Calculated properties

| Crystal | Case | Functional | Remark | Mean C nearest-neighbour bond length [Å] | C offset from the regular lattice position [Å] | Mean bond distance between the atom to be replaced and its first neighbours in the perfect host crystal [Å] |
|---|---|---|---|---|---|---|
| F-43m AlAs containing 6.8×10²⁰ cm⁻³ of C_As defects (3.12% of As sites) | periodic array of neutral dopants, at the undoped r2SCAN lattice, site symmetry -43m | r²SCAN | not checked against measurements | 2.025 | 0.00 | 2.459 |